| Formula | Symmetry | Case | Method | Remark | Result |
|---|---|---|---|---|---|
| InPdZr₆ | #139 | - | r²SCAN | - | E_form -0.26 eV/atom |
| Al₄Ni₃Co₃Ta₂ | #139 | - | GGA-PBEsol | - | K0 199 GPa |
| BiZn₂Au₁₀ | #2 | Ga substituting for Zn (Ga_Zn) (site 1 of 2), substitution level 1/4 | rev-vdW-DF2 | doubtful: it includes the strain energy of another functional's geometry | substitution energy E_sub 0.09 eV |
| V₂TiHf₂S₁₀ | #164 | neutral S monovacancy (v_S) (site 2 of 5), calculated in a cell of 45 atoms | vdW-DF-C09 | - | DOS within ~0.4 eV of EF 0.471 states/eV per atom; spin polarisation of the electronic states near the Fermi level 59.43 %; total spin magnetic moment of the cell 7.868 μB; maximum atom-resolved spin moment 1.180 μB |
| PdSr₃Ca | #42 | - | GGA-PBEsol | - | DOS within ~0.4 eV of EF 0.721 states/eV per atom |
| ZnFe | #123 | (110) facet, slab thickness = 5.4 Å | r2SCAN+rVV10 | doubtful: it includes the strain energy of another functional's geometry | surface energy σ 2.12 J m⁻² |
| Al₂Ga₃N₃SbAs | #8 | - | PET-OMat-S (machine-learned potential) | - | G_Hill 49.50 GPa; VRH-averaged elastic modulus E 127.2 GPa; ω_max(Γ) of the simulation cell 593.7 cm^-1; isotropic Poisson ratio (VRH) 0.284; polycrystalline P-wave velocity 5.626 km/s; aggregate shear-wave velocity VS 3.087 km/s |
| B2 InRh | - | Na substituting for Rh (Na_Rh), substitution level 1/16 | r²SCAN | - | DOS within ~0.4 eV of EF 0.446 states/eV per atom |
| Ga3Al3P4As2 | Cm | neutral Ga vacancy (site 3 of 3), 36-atom cell, from the pure elements | HSE | doubtful: it includes the strain energy of another functional's geometry | ΔEf 4.78 eV |
| V₂W₂S₅Te₃ | #6 | neutral antisite W on the vanadium sublattice (W_V) (5-fold site), calculated in a cell of 24 atoms | HSE06+D3(BJ) | - | DOS within ~0.4 eV of EF 0.307 states/eV per atom |
| Ni8InSn2 | Immm | (001) surface, 5.5 Å film | HISS | - | DOS within ~0.2 eV of EF 0.382 states/eV per atom |
| In₄MnMgSe₈ | #160 | - | DFT-LDA | not the ground state | DOS within ~0.4 eV of EF 0.141 states/eV per atom; spin polarisation of the electronic states near the Fermi level 70.80 %; maximum atom-resolved spin moment 4.585 μB |